DFT results

Q: What does RPBE on r2SCAN+rVV10 geometries give for an MFM capacitor at V = 0 (film: Pca21 Hf0.5Zr0.5O2 (001), both electrodes: TiN (111) with Ti termination) (8 cation planes thick, ordered alloy, rock-salt TiN strained to fit the film, abrupt single-domain model, polarization counted from cubic fluorite, with 1/2 O removed for each outermost cation at its top interface) (remark: not checked against measurements; such voltages were far off in lab checks, mostly with the wrong sign)?
A: The built-in voltage (Φ_Bn,top − Φ_Bn,bottom)/q at D = 0 is 0.09 V.